According to TASK, Ba3CaTa2O9 (P-3m1) has a calculated widest gap near the Fermi level of 4.534 eV and a calculated gap between filled and empty levels of 4.534 eV.

At the PET-MAD-S 1.6 (machine-learned potential) level, Tl2CdGeS4 (I-42m, #121) shows a volume of 25 Å³ per atom.